Simulation summary

An O atom (neighbours Ga at 1.83 Å (which has 4 O), Zn at 1.95 Å (4 O), In at 2.06 Å (5 O); 2.53 Å from the defect) at an O vacancy (charge 0; the missing O was bonded to 1 In and 2 Zn; nearest metals Zn at 1.9 Å, In at 1.9 Å, Zn at 2.3 Å, Ga at 2.8 Å and Ga at 3.0 Å) in non-crystalline InGaZnO4 (convolved with a 1 eV broadening function, energies calibrated on the observed peak of ZnO) was studied in r2SCAN with a full core hole (remark: such values missed their lab check; a learned potential made the glass), where its onset energy of the oxygen K-edge NEXAFS spectrum at the 0.25 Mb level equals 531.48 eV, its centre of gravity of the oxygen K-edge X-ray absorption spectrum over 528–548 eV equals 538.38 eV, its X-ray absorption peak energy Ep (O K edge, 1st of 4 peaks) equals 533.5 eV, its O K-edge NEXAFS peak energy (2nd peak out of 4) equals 535.6 eV, its oxygen K-edge NEXAFS peak position (3rd peak out of 4) equals 538.1 eV and its O K-edge XANES peak energy (peak 4 of 4) equals 546.6 eV.